Simulation summary

Task: estimate the HISS result for an As-on-P substitution (AsP) in Cu₂PS₄ (I-42m) (1/8 substitution) (remark: doubtful: it relaxed to a cell whose proportions differ from the given one's by over 8%).
Answer: DOS near E_F (about ±0.4 eV) 0.488 states/eV per atom

Task: estimate the mBEEF result for YTi₂Rh₂ intermetallic (I4/mmm).
Answer: DOS near E_F (about ±0.4 eV) 0.872 states/eV per atom

Task: estimate the optB88-vdW result for a neutral Ca interstitial in CaLa3Te4 (Cmmm) (32-atom cell).
Answer: DOS near E_F (about ±0.4 eV) 0.542 states/eV per atom

Q: What does rMS-RPBEl give for a Cd-on-Ca substitution (CdCa) in calcium rhodium germanide (CaRhGe₃) (I4mm) (1/5 substitution)?
A: The DOS near E_F (about ±0.4 eV) is 0.367 states/eV per atom.